First-principles data

1. TaAu2Cu (P4mm, No. 99), (110) face, 10.1 Å thick film: r2SCAN meta-GGA average nearest-neighbour interatomic distance 2.683 angstrom, film thickness (nucleus to nucleus) 8.388 angstrom, separation of the closest pair of atoms 2.607 angstrom